Calculated properties

According to r²SCAN+D3, glassy S34.9As24Se19.6Ge11.5Ga10 (remark: a learned potential made the glass) has a calculated bandgap without tail states of 1.90 eV.

At the HSE06 hybrid DFT level, glassy S63Sb22Ge15 (remark: a learned potential made the glass) shows a calculated bandgap without tail states of 2.82 eV.

At the HSE06 hybrid DFT level, glassy S71As29 (remark: a learned potential made the glass) shows a calculated bandgap without tail states of 2.75 eV.

According to HSE06 hybrid DFT, glassy Se38.1Te26.4As24Ge11.5 (remark: a learned potential made the glass) has a calculated bandgap without tail states of 1.87 eV.

At the HSE06 hybrid DFT level, glassy Te67.2Ge18Se14.8 (remark: a learned potential made the glass) shows a calculated bandgap without tail states of 1.40 eV.

According to r²SCAN+D3, amorphous Ge16S84 (remark: a learned potential made the glass) has a calculated bandgap without tail states of 2.50 eV.

At the HSE06 hybrid DFT level, amorphous Ge27S73 (remark: a learned potential made the glass) shows a calculated bandgap without tail states of 3.06 eV.

At the HSE06 hybrid DFT level, glassy S56.8As29Te14.2 (remark: a learned potential made the glass) shows a calculated bandgap without tail states of 2.16 eV.

According to HSE06 hybrid DFT, glassy S40Ge33As15Ga12 (remark: a learned potential made the glass) has a calculated bandgap without tail states of 1.90 eV.

At the HSE06 hybrid DFT level, amorphous As27Si18S55 (remark: a learned potential made the glass) shows a calculated bandgap without tail states of 3.03 eV.